Calculated properties

An O atom (bonded to 1 In, 1 Ga and 2 Zn; 3.50 Å from the defect) at interstitial H (charge +1; as a hydroxyl; nearest metals Zn at 2.4 Å, Zn at 2.5 Å, In at 2.6 Å, Ga at 2.9 Å and In at 3.0 Å) in a-InGaZnO$_{4}$ obtained at a quenching rate of 3 K ps⁻¹ was studied in DFT (r2SCAN) (remark: not checked against measurements; a learned potential made the glass; includes a lasting rearrangement of the glass; without the cell's charged background, about 0.2 eV higher per unit of positive charge; with the core hole its sign may differ), where its O 1s XPS binding energy shift (initial-state approximation) referenced to the mean of all O sites in the defect-free film equals 0.25 eV and its ΔE$_{B}$(O 1s, initial state) with respect to the same site in the defect-free cell equals 0.08 eV.
Within DFT (r2SCAN), an O atom (bonded to 2 In and 2 Zn; 3.18 Å from the defect) at an O vacancy holding one H (charge -1; as H on metal; the missing O was bonded to 3 In and 1 Zn; nearest metals Zn at 1.7 Å, In at 2.1 Å, In at 2.4 Å, In at 2.5 Å and In at 3.5 Å) in amorphous In-Ga-Zn oxide (In:Ga:Zn = 3:1:2) (remark: not checked against measurements; a learned potential made the glass; it may ionize in a larger cell; metals trap two of the electrons, and in HSE06 such forms are almost never as stable as charge +1; without the cell's charged background, about 0.2 eV higher per unit of positive charge; with the core hole its sign may differ) is found to have an O 1s XPS binding energy shift (initial-state approximation) referenced to the mean of all O sites in the defect-free film of -0.05 eV and a ΔE$_{B}$(O 1s, initial state) with respect to the same site in the defect-free cell of -0.14 eV.
Within DFT (r2SCAN), an O atom (bonded to 3 In; 3.64 Å from the defect) at an O vacancy (charge +2; the missing O was bonded to 3 In and 1 Ga; nearest metals In at 2.2 Å, Ga at 2.3 Å, In at 2.3 Å, In at 2.8 Å and Ga at 3.1 Å) in amorphous In-Ga oxide (In:Ga = 3:1) (remark: not checked against measurements; a learned potential made the glass; without the cell's charged background, about 0.2 eV higher per unit of positive charge; with the core hole its sign may differ) is found to have an O 1s XPS binding energy shift (initial-state approximation) referenced to the mean of all O sites in the defect-free film of 0.03 eV and a ΔE$_{B}$(O 1s, initial state) with respect to the same site in the defect-free cell of 0.07 eV.
An O atom (bonded to 3 Ga; 2.50 Å from the defect) at interstitial H (charge +1; as a hydroxyl; nearest metals Ga at 2.4 Å, Ga at 2.5 Å, Ga at 2.8 Å, Ga at 3.3 Å and Ga at 3.3 Å) in Ga$_{2}$O$_{3}$ in the amorphous phase was studied in DFT (r2SCAN) (remark: not checked against measurements; a learned potential made the glass; includes a lasting rearrangement of the glass; without the cell's charged background, about 0.2 eV higher per unit of positive charge; with the core hole its sign may differ), where its O 1s XPS binding energy shift (initial-state approximation) referenced to the mean of all O sites in the defect-free film equals -0.27 eV and its ΔE$_{B}$(O 1s, initial state) with respect to the same site in the defect-free cell equals -0.06 eV.
An O atom (of a hydroxyl; neighbours Zn at 2.12 Å (which has 5 O), In at 2.24 Å (6 O), In at 2.31 Å (6 O); H at 0.996 Å; 1.0 Å from the defect) at interstitial H (charge -1; as a hydroxyl; nearest metals In at 2.3 Å, In at 2.5 Å, Zn at 2.5 Å, In at 2.6 Å and In at 2.8 Å) in amorphous In-Ga-Zn oxide (In:Ga:Zn = 4:2:3) was studied in DFT (r2SCAN) (remark: not checked against measurements; a learned potential made the glass; metals trap two of the electrons, and in HSE06 such forms are almost never as stable as charge +1; without the cell's charged background, about 0.2 eV higher per unit of positive charge; with the core hole its sign may differ), where its O 1s XPS binding energy shift (initial-state approximation) referenced to the mean of all O sites in the defect-free film equals 0.56 eV and its ΔE$_{B}$(O 1s, initial state) with respect to the same site in the defect-free cell equals 1.11 eV.
Within DFT (r2SCAN), an O atom (bonded to 1 In and 2 Ga; 3.36 Å from the defect) at an O vacancy holding two H (charge +2; as one H on metal and a hydroxyl; the missing O was bonded to 2 In, 1 Ga and 1 Zn; nearest metals Ga at 1.7 Å, In at 2.2 Å, Zn at 2.6 Å, In at 2.7 Å and Ga at 3.7 Å) in amorphous 1:3:2 indium-gallium-zinc oxide (remark: not checked against measurements; a learned potential made the glass; without the cell's charged background, about 0.2 eV higher per unit of positive charge; with the core hole its sign may differ) is found to have an O 1s XPS binding energy shift (initial-state approximation) referenced to the mean of all O sites in the defect-free film of 0.02 eV and a ΔE$_{B}$(O 1s, initial state) with respect to the same site in the defect-free cell of 0.25 eV.
An O atom (bonded to 1 Ga and 2 Zn; 3.47 Å from the defect) at interstitial H (charge -1; as H on metal; nearest metals Ga at 1.6 Å, In at 2.4 Å, Zn at 2.9 Å, Ga at 2.9 Å and Ga at 3.0 Å) in amorphous 1:3:6 indium-gallium-zinc oxide was studied in DFT (r2SCAN) (remark: not checked against measurements; a learned potential made the glass; usually not the lowest form at this charge; without the cell's charged background, about 0.2 eV higher per unit of positive charge; with the core hole its sign may differ), where its O 1s XPS binding energy shift (initial-state approximation) referenced to the mean of all O sites in the defect-free film equals -0.44 eV and its ΔE$_{B}$(O 1s, initial state) with respect to the same site in the defect-free cell equals -0.01 eV.
An O atom (bonded to 1 Ga and 2 Zn; to 1 In, 1 Ga and 2 Zn without the defect; 3.54 Å from the defect) at an O vacancy (charge +2; the missing O was bonded to 3 In and 1 Zn; nearest metals In at 2.1 Å, In at 2.2 Å, Zn at 2.4 Å, In at 2.8 Å and Zn at 3.5 Å) in amorphous In-Ga-Zn oxide (In:Ga:Zn = 1:1:2) was studied in DFT (r2SCAN) (remark: not checked against measurements; a learned potential made the glass; includes a lasting rearrangement of the glass; without the cell's charged background, about 0.2 eV higher per unit of positive charge; with the core hole its sign may differ), where its O 1s XPS binding energy shift (initial-state approximation) referenced to the mean of all O sites in the defect-free film equals -0.10 eV and its ΔE$_{B}$(O 1s, initial state) with respect to the same site in the defect-free cell equals -0.37 eV.
Within DFT (r2SCAN), an O atom (bonded to 3 Ga; 2.91 Å from the defect) at an O vacancy (charge +2; the missing O was bonded to 1 In and 2 Ga; nearest metals Ga at 2.4 Å, In at 2.5 Å, Ga at 2.9 Å, Ga at 2.9 Å and Ga at 3.3 Å) in amorphous 1:4:1 indium-gallium-zinc oxide (remark: not checked against measurements; a learned potential made the glass; without the cell's charged background, about 0.2 eV higher per unit of positive charge; with the core hole its sign may differ) is found to have an O 1s XPS binding energy shift (initial-state approximation) referenced to the mean of all O sites in the defect-free film of 0.54 eV and a ΔE$_{B}$(O 1s, initial state) with respect to the same site in the defect-free cell of 0.01 eV.
Within DFT (r2SCAN), an O atom (bonded to 3 Ga; 2.78 Å from the defect) (the lower in shift of 2 such) at an O vacancy holding one H (charge +1; as H on metal; the missing O was bonded to 2 Ga and 1 Zn; nearest metals Ga at 1.9 Å, Ga at 2.0 Å, Ga at 3.2 Å, Ga at 3.3 Å and Zn at 3.5 Å) in amorphous Ga-Zn oxide (Ga:Zn = 5:1) (remark: not checked against measurements; a learned potential made the glass; without the cell's charged background, about 0.2 eV higher per unit of positive charge; with the core hole its sign may differ) is found to have an O 1s XPS binding energy shift (initial-state approximation) referenced to the mean of all O sites in the defect-free film of -0.18 eV and a ΔE$_{B}$(O 1s, initial state) with respect to the same site in the defect-free cell of 0.13 eV.
An O atom (bonded to 3 In and 1 Ga; 3.47 Å from the defect) at an O vacancy (charge +2; the missing O was bonded to 3 In and 1 Ga; nearest metals Ga at 2.1 Å, In at 2.5 Å, In at 2.5 Å, In at 2.6 Å and Zn at 2.8 Å) in amorphous 4:1:1 indium-gallium-zinc oxide was studied in DFT (r2SCAN) (remark: not checked against measurements; a learned potential made the glass; without the cell's charged background, about 0.2 eV higher per unit of positive charge; with the core hole its sign may differ), where its O 1s XPS binding energy shift (initial-state approximation) referenced to the mean of all O sites in the defect-free film equals 0.94 eV and its ΔE$_{B}$(O 1s, initial state) with respect to the same site in the defect-free cell equals 0.19 eV.
Within DFT (r2SCAN), an O atom (bonded to 2 In and 2 Ga; to 1 In and 2 Ga without the defect; 2.58 Å from the defect) at an O vacancy holding one H (charge -1; as H on metal; the missing O was bonded to 3 In and 1 Ga; nearest metals In at 1.7 Å, Ga at 2.2 Å, In at 2.2 Å, Ga at 2.5 Å and Ga at 3.5 Å) in amorphous In-Ga oxide (In:Ga = 2:1) (remark: not checked against measurements; a learned potential made the glass; metals trap two of the electrons, and in HSE06 such forms are almost never as stable as charge +1; without the cell's charged background, about 0.2 eV higher per unit of positive charge; with the core hole its sign may differ) is found to have an O 1s XPS binding energy shift (initial-state approximation) referenced to the mean of all O sites in the defect-free film of 0.59 eV and a ΔE$_{B}$(O 1s, initial state) with respect to the same site in the defect-free cell of 0.43 eV.
An O atom (bonded to 2 In and 2 Ga; 2.69 Å from the defect) at interstitial H (charge -1; as H on metal; nearest metals Ga at 1.7 Å, In at 2.3 Å, Ga at 2.5 Å, In at 2.8 Å and In at 3.1 Å) in amorphous oxide of In and Ga in the atomic ratio 1:5 was studied in DFT (r2SCAN) (remark: not checked against measurements; a learned potential made the glass; usually not the lowest form at this charge; without the cell's charged background, about 0.2 eV higher per unit of positive charge; with the core hole its sign may differ), where its O 1s XPS binding energy shift (initial-state approximation) referenced to the mean of all O sites in the defect-free film equals -0.15 eV and its ΔE$_{B}$(O 1s, initial state) with respect to the same site in the defect-free cell equals -0.33 eV.
An O atom (neighbours Ga at 1.82 Å (which has 4 O), Ga at 1.89 Å (5 O), In at 2.09 Å (5 O); 2.66 Å from the defect) at an O vacancy (charge 0; the missing O was bonded to 1 In, 2 Ga and 1 Zn; nearest metals Ga at 1.6 Å, In at 1.7 Å, Ga at 2.5 Å, Zn at 2.6 Å and In at 3.8 Å) in amorphous In-Ga-Zn oxide (In:Ga:Zn = 1:2:1) was studied in DFT (r2SCAN) (remark: not checked against measurements; a learned potential made the glass; with the core hole its sign may differ), where its O 1s XPS binding energy shift (initial-state approximation) referenced to the mean of all O sites in the defect-free film equals 0.08 eV and its ΔE$_{B}$(O 1s, initial state) with respect to the same site in the defect-free cell equals 0.27 eV.
An O atom (bonded to 1 In and 3 Zn; 3.22 Å from the defect) at an O vacancy (charge +2; the missing O was bonded to 1 In and 3 Zn; nearest metals In at 1.6 Å, Zn at 2.5 Å, Zn at 2.5 Å, Zn at 2.7 Å and Ga at 3.0 Å) in amorphous 1:1:4 indium-gallium-zinc oxide was studied in DFT (r2SCAN) (remark: not checked against measurements; a learned potential made the glass; without the cell's charged background, about 0.2 eV higher per unit of positive charge; with the core hole its sign may differ), where its O 1s XPS binding energy shift (initial-state approximation) referenced to the mean of all O sites in the defect-free film equals 0.12 eV and its ΔE$_{B}$(O 1s, initial state) with respect to the same site in the defect-free cell equals 0.07 eV.
Within DFT (r2SCAN), an O atom (bonded to 1 In, 1 Ga and 2 Zn; 3.15 Å from the defect) at an O vacancy holding one H (charge -1; as H on metal; the missing O was bonded to 1 In, 1 Ga and 1 Zn; nearest metals Zn at 1.9 Å, In at 2.2 Å, Ga at 2.4 Å, Ga at 3.0 Å and Ga at 3.4 Å) in amorphous In-Ga-Zn oxide (In:Ga:Zn = 2:1:1) (remark: not checked against measurements; a learned potential made the glass; metals trap two of the electrons, and in HSE06 such forms are almost never as stable as charge +1; includes a lasting rearrangement of the glass; without the cell's charged background, about 0.2 eV higher per unit of positive charge; with the core hole its sign may differ) is found to have an O 1s XPS binding energy shift (initial-state approximation) referenced to the mean of all O sites in the defect-free film of -0.41 eV and a ΔE$_{B}$(O 1s, initial state) with respect to the same site in the defect-free cell of -0.07 eV.
Within DFT (r2SCAN), an O atom (bonded to 1 Ga and 3 Zn; 2.86 Å from the defect) at an O vacancy holding one H (charge -1; as H on metal; the missing O was bonded to 1 Ga and 3 Zn; nearest metals Zn at 1.5 Å, Zn at 1.6 Å, Zn at 1.8 Å, Zn at 2.0 Å and Zn at 3.3 Å) in amorphous oxide of Ga and Zn in the atomic ratio 1:2 (remark: not checked against measurements; a learned potential made the glass; metals trap two of the electrons, and in HSE06 such forms are almost never as stable as charge +1; without the cell's charged background, about 0.2 eV higher per unit of positive charge; with the core hole its sign may differ) is found to have an O 1s XPS binding energy shift (initial-state approximation) referenced to the mean of all O sites in the defect-free film of 0.29 eV and a ΔE$_{B}$(O 1s, initial state) with respect to the same site in the defect-free cell of -0.04 eV.
Within DFT (r2SCAN), an O atom (bonded to 1 In and 3 Zn; 3.75 Å from the defect) at interstitial H (charge -1; as a hydroxyl; nearest metals Zn at 2.4 Å, In at 2.5 Å, Zn at 2.6 Å, In at 2.6 Å and Zn at 2.8 Å) in amorphous In-Zn oxide (In:Zn = 1:3) (remark: not checked against measurements; a learned potential made the glass; metals trap two of the electrons, and in HSE06 such forms are almost never as stable as charge +1; includes a lasting rearrangement of the glass; without the cell's charged background, about 0.2 eV higher per unit of positive charge; with the core hole its sign may differ) is found to have an O 1s XPS binding energy shift (initial-state approximation) referenced to the mean of all O sites in the defect-free film of -0.18 eV and a ΔE$_{B}$(O 1s, initial state) with respect to the same site in the defect-free cell of -0.20 eV.
Within DFT (r2SCAN), an O atom (bonded to 1 In and 2 Ga; to 1 In, 2 Ga and 1 Zn without the defect; 2.12 Å from the defect) at an O vacancy (charge +2; the missing O was bonded to 1 In and 2 Ga; nearest metals In at 2.1 Å, Ga at 2.3 Å, Ga at 2.5 Å, Ga at 2.6 Å and Ga at 3.5 Å) in amorphous 2:3:1 indium-gallium-zinc oxide (remark: not checked against measurements; a learned potential made the glass; without the cell's charged background, about 0.2 eV higher per unit of positive charge; with the core hole its sign may differ) is found to have an O 1s XPS binding energy shift (initial-state approximation) referenced to the mean of all O sites in the defect-free film of 0.52 eV and a ΔE$_{B}$(O 1s, initial state) with respect to the same site in the defect-free cell of 0.11 eV.
An O atom (bonded to 3 Ga; 3.08 Å from the defect) at an O vacancy holding one H (charge +1; as H on metal; the missing O was bonded to 3 Ga; nearest metals Ga at 1.8 Å, Ga at 2.0 Å, Ga at 2.3 Å, Ga at 3.3 Å and Zn at 3.4 Å) in amorphous oxide of Ga and Zn in the atomic ratio 2:1 was studied in DFT (r2SCAN) (remark: not checked against measurements; a learned potential made the glass; without the cell's charged background, about 0.2 eV higher per unit of positive charge; with the core hole its sign may differ), where its O 1s XPS binding energy shift (initial-state approximation) referenced to the mean of all O sites in the defect-free film equals 0.06 eV and its ΔE$_{B}$(O 1s, initial state) with respect to the same site in the defect-free cell equals 0.16 eV.
Within DFT (r2SCAN), an O atom (bonded to 3 In and 1 Ga; 2.73 Å from the defect) at an O vacancy (charge 0; the missing O was bonded to 1 In and 2 Ga; nearest metals Ga at 1.4 Å, Ga at 1.6 Å, In at 2.6 Å, In at 3.8 Å and In at 3.9 Å) in amorphous oxide of In and Ga in the atomic ratio 1:1 (remark: not checked against measurements; a learned potential made the glass; with the core hole its sign may differ) is found to have an O 1s XPS binding energy shift (initial-state approximation) referenced to the mean of all O sites in the defect-free film of 0.17 eV and a ΔE$_{B}$(O 1s, initial state) with respect to the same site in the defect-free cell of 0.16 eV.
Within DFT (r2SCAN), an O atom (bonded to 3 In; 3.66 Å from the defect) at interstitial H (charge -1; as a hydroxyl; nearest metals In at 2.5 Å, In at 2.6 Å, In at 2.8 Å, In at 2.8 Å and Zn at 3.4 Å) in amorphous 10:1:1 indium-gallium-zinc oxide (remark: not checked against measurements; a learned potential made the glass; it may ionize in a larger cell; metals trap two of the electrons, and in HSE06 such forms are almost never as stable as charge +1; without the cell's charged background, about 0.2 eV higher per unit of positive charge; with the core hole its sign may differ) is found to have an O 1s XPS binding energy shift (initial-state approximation) referenced to the mean of all O sites in the defect-free film of -0.68 eV and a ΔE$_{B}$(O 1s, initial state) with respect to the same site in the defect-free cell of -0.06 eV.